Ta2Ge (No. 139) was studied in BEEF-vdW, where its volume equals 17.3 Å³ per atom.

BaSrMgB2S6 (No. 8) was studied in RS-DDH, where its calculated band gap equals 3.10 eV.

SnSTe (No. 24) was studied in LDA (remark: doubtful: it relaxed to a cell whose proportions differ from the given one's by over 8%), where its calculated band gap equals 0.05 eV.

Within PBEsol+D3(BJ), ordered Ga0.2Al0.8N (No. 82) is found to have a calculated band gap of 3.25 eV.